DFT results

Si(111)-2×2 with adatoms plus rest atoms, clean, surface Si atom (bonded to H and 3 Si; 1.2 Å below the adsorbate-free surface's top heavy atom) beside reacted HF (split into F (on Si) and H (on Si)), at a coverage of 0.65/nm²; r2SCAN ΔSCF on r2SCAN+rVV10 geometries (remark: the real surface's full reconstruction is left out; other products may be lower); binding energy E_b of the silicon 2p3/2 level with respect to the vacuum level of the surface without adsorbates (calibrated to one measured line) 104.12 eV; ΔE_B(Si 2p3/2) relative to the substrate line 0.04 eV; Si 2p3/2 initial-state shift vs. the substrate line -0.19 eV; final-state (screening) contribution to the Si 2p3/2 binding energy shift from the substrate line 0.23 eV